Simulation summary

rhombohedral FeBiO3 (R3c, #161), under 2.5 GPa pressure
functional: LAK
maximum spin magnetic moment on a single atom: 4.023 Bohr magnetons
expt.: FeBiO3 (R3c) at ambient pressure: ordered moment 3.8 μB (for Fe, approximate)

FeBa3N3 (P63/m, #176)
functional: hybrid DFT (HSE06)
maximum spin magnetic moment on a single atom: 1.940 Bohr magnetons

SrMgNi4O8 (I-4m2), spins alternating (100) planes
functional: DFT (PBEsol)
maximum spin magnetic moment on a single atom: 0.515 Bohr magnetons
E − E(FM start): 4.48 meV per Ni atom

MnGaAgO4 (Cmcm, #63)
functional: PBE+U
maximum spin magnetic moment on a single atom: 3.860 Bohr magnetons

pyrochroite H2MnO2
functional: PBE+D2
remark: not the ground state
maximum spin magnetic moment on a single atom: 4.204 Bohr magnetons
expt.: ordered moment 4.9 μB (trigonal, for Mn, 4.2 K)

In2MoRbF6 (Fm-3m, #225)
functional: PBE0@PBE
maximum spin magnetic moment on a single atom: 2.438 Bohr magnetons

MnYTeO6 (C2/c, #15)
functional: DFT (r2SCAN)
maximum spin magnetic moment on a single atom: 3.730 Bohr magnetons

V2Mn4O9 (P-3c1, #165)
functional: PBE+U
maximum spin magnetic moment on a single atom: 4.560 Bohr magnetons

Fe3LaBa2O7 (Fmmm, #69)
functional: DFT (r2SCAN)
maximum spin magnetic moment on a single atom: 3.890 Bohr magnetons

Fe2Rh3AgO8 (R3m, #160)
functional: PBE+U
maximum spin magnetic moment on a single atom: 4.210 Bohr magnetons

PdMn3Na2O6 (P-1, #2)
functional: DFT (r2SCAN)
maximum spin magnetic moment on a single atom: 3.480 Bohr magnetons

CoFe2BiO6 (P21/c, #14)
functional: DFT (r2SCAN)
maximum spin magnetic moment on a single atom: 3.930 Bohr magnetons

Ni3AsF12 (Im-3m, #229)
functional: PBE+U
maximum spin magnetic moment on a single atom: 1.720 Bohr magnetons

MnNa2Cl4 (Pbam, #55), ferromagnetic configuration
functional: DFT (PBE)
maximum spin magnetic moment on a single atom: 4.359 Bohr magnetons

CrNa3O3 (P213, #198)
functional: DFT (r2SCAN)
maximum spin magnetic moment on a single atom: 2.730 Bohr magnetons

TiCoCsF7 (Cmcm, #63)
functional: DFT (r2SCAN)
maximum spin magnetic moment on a single atom: 2.740 Bohr magnetons